Calculated properties

Crystal & Space group & System & Theory & Remark & Result \\
\hline
monoclinic HfO$_2$ & - & complex formed by H in an interstitial position and N in an interstitial position, spin-polarized, total moment 1 μB at charge state -1 and 0 μB at charge state -2, not the lowest-energy structure but a metastable one at charge state -2 & DD-r²SCAN & one charge is never the lowest (negative U); the same atoms are lower as another defect; such values missed their lab check & free-to-bound emission linewidth at 0 K (electron capture in charge state -1) 0.61 eV \\
bare Rh(111) & - & adsorbed atomic Br, coverage 1.01 per nm² & r²SCAN on r²SCAN+rVV10 geometries & - & work function (WF) of the surface with the adsorbed species 5.02 eV \\
a-SiO$_2$ with a surface OH coverage of 4.1 per nm² & - & reaction O-H* + HfCl4 → O-HfCl3* + HCl at a full inhibitor layer of trimethoxy(phenyl)silane (bound by SiPh(OMe)3 + H* → SiC8H11O2* + CH4O; 2.1 per nm²), 10 Pa gas pressure, 1.45 nm² cell & transition-state theory on optB88-vdW//r²SCAN+rVV10 & not checked against measurements; one patch of a glass that a learned potential made; the slab has a lower form; with estimated vibrations & Arrhenius activation energy for reaction from the adsorbed state (250 °C) 0.64 eV; log10 of the rate constant from the adsorbed state in s⁻¹ at 250 °C 7.0; base-10 logarithm of the reverse rate coefficient in s⁻¹ at 250 °C 10.0; Arrhenius activation energy for product desorption into the gas phase at 250 °C 0.27 eV; log10 of the desorption rate constant of the gaseous product in s⁻¹ at 250 °C 13.0; log10 of the fraction of impinging molecules that react at 250 °C 0.0 \\
amorphous phase of InGaZnO$_4$ (270 K/ps quench) & - & O atom (neighbours Ga at 1.87 Å (which has 4 O), In at 2.12 Å (4 O), In at 2.16 Å (5 O); 2.61 Å from the defect) at an O vacancy holding one H (charge +1; as H on metal; the missing O was bonded to 2 In, 1 Ga and 1 Zn; nearest metals Ga at 1.8 Å, In at 2.2 Å, In at 2.3 Å, Zn at 2.4 Å and In at 3.6 Å) & r²SCAN & such values missed their lab check; a learned potential made the glass & NQCC C_Q for ¹⁷O 6.82 MHz; η (EFG) 0.18 \\
Nb-substituted SrTiO$_3$ perovskite (2 Nb replacing Ti, 1 Sr vacancy, 4-f.u. cell) & - & zero-stress geometry in C2, lowest-energy atomic arrangement found, axes chosen so that a$_{pc}$ ≤ b$_{pc}$ ≤ c$_{pc}$ & PBEsol on r²SCAN+rVV10 geometries & this method missed its lab check & a-axis high-frequency permittivity ε$_∞$ 6.06; ε$_∞$ along b 5.94; ε^∞_cc 5.80 \\
gas-phase dissociative ionization e⁻ + Hmmp → (CH3)2COH⁺ + CH2OMe + 2 e⁻ & - & parent molecule: 1-methoxy-2-methyl-2-propanol & ωB97M-V//ωB97X-D3(BJ) & - & reaction threshold energy from thermochemistry at 0 K 9.56 eV \\
one In atom adsorbed on freestanding graphene with an SW defect & - & at the lowest-energy site & r²SCAN+rVV10 & the atom heals the defect & d$_⊥$ from the sheet mid-plane 2.40 Å; Bader charge on the In atom 0.71 e; distance of closest approach between In and C atoms 2.79 Å \\
reaction Ni(Cp)* → Ni(cyclo[CCHCHCHCH])* + H* on Ni/Si-terminated NiSi(111) & - & - & rev-vdW-DF2 & this method missed its lab check; a much lower path may exist & transition-state energy relative to the adsorbed reactant 1.59 eV \\
N on O's site in amorphous In-Ga-Zn oxide (In:Ga:Zn = 3:2:1) & - & - & r²SCAN & a learned potential made the glass; not checked against measurements, and a related check on crystals missed & standard deviation of the (+1/-1) charge transition level over sites 0.25 eV; σ[ε(+1/-1) − E$_V$] over sites 0.24 eV \\
elementary step Mo(NH$_2$)I$_2$* + H* → Mo(NH$_2$)I* + HI* on β-Mo$_2$N(001) with mixed Mo/N termination & - & - & harmonic transition-state theory on optB88-vdW//rev-vdW-DF2 & the same calculation in rev-vdW-DF2 missed its lab check on barriers; the program warned about an electronic state; the barrier may be far too high, as the path may not begin at the reactant's lowest pose; probably too high; only an estimate, as no saddle converged & log10 of the site-normalized forward rate constant in s⁻¹ at unit coverages, 200 °C -11.4; log10 of the site-normalized forward rate constant in s⁻¹ at unit coverages, 300 °C -6.9; log10 of the site-normalized forward rate constant in s⁻¹ at unit coverages, 400 °C -3.7; log₁₀(k_−1/s⁻¹), reverse step, per site with θ = 1 for each reacting adsorbate, T = 300 °C 8.4 \\
YSi & Cmcm & stoichiometric composition & r²SCAN + transition-state theory with r²SCAN vibrations & this method missed its lab check on diffusion in compounds; a lower path may exist & diffusion activation energy Q of Y along [010] for net transport, not tracer diffusion, at 300 °C 4.70 eV; log10 of the mass-transport (non-tracer) diffusion coefficient of Y along the b axis in cm²/s at 100 °C -63.0; log10 of the mass-transport (non-tracer) diffusion coefficient of Y along the b axis in cm²/s at 300 °C -40.8; log10 of the mass-transport (non-tracer) diffusion coefficient of Y along the b axis in cm²/s at 400 °C -34.6; pre-exponential D$_0$ for net mass transport of Y along [010], non-tracer 4 cm²/s; activation volume ΔV* of the net-transport diffusion coefficient of Y along b (not the tracer coefficient) 1.51 atomic volumes \\
a-Al$_2$O$_3$ with a surface OH coverage of 7.2 per nm² & - & reaction O-H* + MoO2Cl2 → O-MoO2Cl* + HCl at a full inhibitor layer of 1,2-ethanedithiol (bound by ethanedithiol + OH* → C2H5S2* + H2O; 2.7 per nm²), less one molecule per cell,, supercell area of 1.11 nm² & r²SCAN+rVV10 & one patch of a glass that a learned potential made; the slab has a lower form & Bader partial charge on the reacting H atom in the transition-state structure 0.61 e; Bader partial charge on the reacting Mo atom in the transition-state structure 2.58 e; Bader partial charge on the reacting Cl atom in the transition-state structure -0.67 e \\
second transition state in the aqueous oxidation of the Si-H bond of Si(SiH3)(SnH3)(OH)-H (a cluster model of SiGeSn) by HO2⁻ & - & 3 further explicit waters, etchant at 1 mol/L, multistep oxidation; at this point: H-O forms, Si-H breaks, O-O breaks and 2 H transfers & B3LYP-D4/C-PCM & - & r(Si–H_leaving) 1.586 Å; modulus of the imaginary frequency ω$_i$ 636 1/cm \\
reaction cyclo[CH2CH2CHCHCH]* → CpH* + H* on Si-terminated MnP-type RhSi(011) (axes b < a < c) & - & - & harmonic transition-state theory on rev-vdW-DF2 & this method missed its lab check on barriers & log10(k$_f$/s⁻¹) at 200 °C 5.7; log10(k$_f$/s⁻¹) at 300 °C 7.1; log10(k$_f$/s⁻¹) at 400 °C 8.1; log₁₀(k_−1/s⁻¹), reverse step, per site with θ = 1 for each reacting adsorbate, T = 300 °C 5.7 \\
β-Si3N4 & P63/m & C on Si's site next to interstitial O, charge -1, spin 1/2, about C1 symmetry, nucleus: Si with 4 N at 1.71 to 1.74 Å, 1.71 Å from the atom with the most spin & DD-PBE0 on HSE06 geometries & this charge is never the stable one & spin-up minus spin-down electron count in the atom's Voronoi cell 0.014 electrons \\
hydrogen interstitial (H_i) in amorphous In-Ga oxide with In:Ga = 1:5 & - & independent structural model 2 with 180 atoms & r²SCAN & a learned potential made the glass; not checked against measurements; the RPA puts such levels lower in energy & charge transition level ε(+1/-1) below the CBM using the lowest-energy site of each charge state (-1 state restricted to the hydride) -0.60 eV; (+1/-1) charge transition level below the conduction band minimum, between the most stable site of each charge state -0.36 eV \\